TaC (R3m, No. 160) by PET-OMat-S (machine-learned potential) → energy of formation 0.23 eV/atom; vs experiment: TaC (Fm-3m): formation enthalpy = -144.1 kJ/mol (298 K)
ordered PbS0.2Se0.8 (I4/mmm, No. 139), (110) plane strained biaxially by -0.75% by PBEsol → energy relative to the unstrained cell 1.584 meV/atom, mean in-plane stress, positive in tension -1.189 GPa
MgCd2ZnO4 (P3m1), -3% biaxial strain in the (0001) plane by HSEsol → calculated smallest direct gap 1.236 eV
Ge4C (C2/m, No. 12) by PET-OMAD-S (machine-learned potential) → shear modulus (Hill average) 55.49 GPa, Young's modulus (Hill average) 138.6 GPa
ScYN2 (P3m1, No. 156) by MACE-MPA-0 (machine-learned potential) (remark: doubtful) → energy of formation -1.68 eV/atom
Fe3Co3Si2 (R3m, No. 160), (0001) plane strained biaxially by -0.5% by LDA → strain normal to the (0001) plane 0.335 %
GaTe, freestanding sheet, +1.5% equibiaxial in-plane strain by HSE06@PBE → calculated smallest direct gap 1.998 eV
PbSiO3 (Cmcm) by MACE-MPA-0+D3(BJ) (machine-learned potential) → lowest optical phonon at the zone centre (negative if imaginary) 46.66 cm⁻¹
ZrTaNb2N4 (Pmm2, No. 25), (001) plane strained biaxially by -3% by r²SCAN → density of states within about 0.2 eV of the Fermi level 0.299 states/eV per atom, mean in-plane stress, positive in tension -21.70 GPa
TiVCo2Si2 (Pmc2_1, No. 26) by PBE → density of states within about 0.4 eV of the Fermi level 0.785 states/eV per atom
PdNiSi2 (Pmm2), -2.25% uniaxial strain along [001] by PBEsol → density of states within about 0.4 eV of the Fermi level 0.271 states/eV per atom, energy relative to the unstrained cell 5.775 meV/atom, uniaxial stress, positive in tension -6.739 GPa
SnZnS2 (P4mm) by rev-vdW-DF2 → energy of formation -0.41 eV/atom